DFT results

r2SCAN+rVV10 predicts that AgMg2GaSe4 in I-42m has a compression modulus of 55 GPa.
r2SCAN gives the trigonal NO2Ti6 (10-10) surface in P-31m a work function φ of 3.2 eV.
r2SCAN gives cubic Ir4Sc11 in Fm-3m a magnetic moment per atom of 0.0 μB/atom.
HSE06 gives cubic Y2O3 in Ia-3 a magnetic moment per atom of 0.0 μB/atom.
When Cu2MgS4Si (Pmn21) is measured, the density is 3.392 g/cm³ (orthorhombic, from X-ray cell). r2SCAN gives wurtz-stannite Cu2MgS4Si a mass density of 3.44 g cm⁻³, an E_hull (compound itself excluded from the hull) of 1 meV per atom and a cohesive energy of the solid of 4.09 eV per atom.
derived from HSE06, and from the study of self-trapping (r2SCAN, with the carrier's self-interaction removed), with any spin-orbit correction predicts that monoclinic Al9Mg3NO15 in Pm has a computed separation of the self-trapped hole level from the CBM (any SOC correction included in the gap) of 3.40 eV.
r2SCAN predicts that the (110) surface of BeTe in F-43m (remark: on (110), next to Be and Te) has a r2SCAN H2(g) dissociative chemisorption barrier of 1.131 eV, an energy of dissociatively adsorbed H2 with adjacent fragments, using the r²SCAN functional of 0.99 eV and a transition-state energy ETS for dissociative adsorption of H2 (r²SCAN) of 1.13 eV.
r2SCAN+rVV10 predicts that the (100) surface of CdZnSi2As4 in I-4 has a surface energy γ of 0.9 J/m2.
r2SCAN+rVV10 gives Ga2TeSe2 in I41md a compression modulus of 28 GPa.
PBEsol predicts that the (01-12) surface of Zr3N2 in R-3c has a surface energy γ of 2.1 J/m2.
r2SCAN predicts that tetragonal Ir2SrTa2 in I4/mmm has a mass density of 13.01 g cm⁻³, an E_hull (compound itself excluded from the hull) of -10 meV per atom, a cohesive energy of the solid of 6.93 eV per atom and a density of states at the Fermi energy of 0.56 per eV per atom.
r2SCAN predicts that the monoclinic ordered ZnSe0.9375S0.0625 (010) surface in Cm has a surface energy γ of 0.4 J/m2.
RPBE predicts that the cubic GaGePt (111) surface in F-43m (remark: on the Ge side of (111), next to Ge and Pt) has a RPBE dissociative adsorption energy of O2 (adjacent fragments) of -2.15 eV.
r2SCAN predicts that Cu8Ti15WO40 in P1 (remark: the magnetic order is undecided) has a largest atom-resolved magnetic moment of 0.57 μ_B, a saturation magnetisation μ_0M_s of 0.10 T, a Fermi-level spin polarization magnitude of 100 % and an energy gain of the FM state over the most stable alternative spin configuration of 0.0 meV per magnetic atom.
r2SCAN+rVV10 gives the hexagonal CuPb3Zr5 (0001) surface in P63/mcm a work function φ of 3.5 eV.
r2SCAN gives the hexagonal Ge3Ir2 (10-10) surface in P63/mmc a work function φ of 4.7 eV.
r2SCAN+rVV10 predicts that tetragonal CdMgP4Sn2 in I-4 has a shear modulus G of 30 GPa and a Young's modulus (Y) of 78 GPa.
r2SCAN gives monoclinic Ga2Ge2O7 in C2/c a V/N of 12 Å^3/atom.
r2SCAN predicts that the tetragonal CoPdZr4 (211) surface in P4/mcc (treated as non-magnetic) has a work function φ of 3.9 eV.
PBEsol gives the cubic AlLiMgPt (111) surface in F-43m a surface energy γ of 1.1 J/m2.
r2SCAN predicts that triclinic Ba24FeO36Zr5 in P1 has a mass density of 6.04 g cm⁻³, an E_hull (compound itself excluded from the hull) of 53 meV per atom and a cohesive energy of the solid of 5.79 eV per atom.
r2SCAN+rVV10 predicts that Li2PdSn in F-43m has a formation energy from the elements of -0.6 eV per atom.
r2SCAN predicts that a nitrogen interstitial in cubic BeGaIr2 in Fm-3m has a N binding energy (one added atom) of -2.42 eV, a volume change on inserting one N atom of 7.8 Å³ and a change in total magnetization of the cell upon insertion of one N atom of 0.00 μ_B.
r2SCAN gives the triclinic CuNiSe2 (010) surface in P-1 a surface energy γ of 0.4 J/m2.